Computed values

Compound & Symmetry & System & Method & Energy of disordered spins above the order [meV per spin] & Share of their size that disordered spins keep [%] & Change of pressure as the spins disorder [GPa] \\
\hline
Cr$_2$S$_3$ & R-3c, #167 & transition: Curie & DFT (r2SCAN) & 41 & 96 & -0.5 \\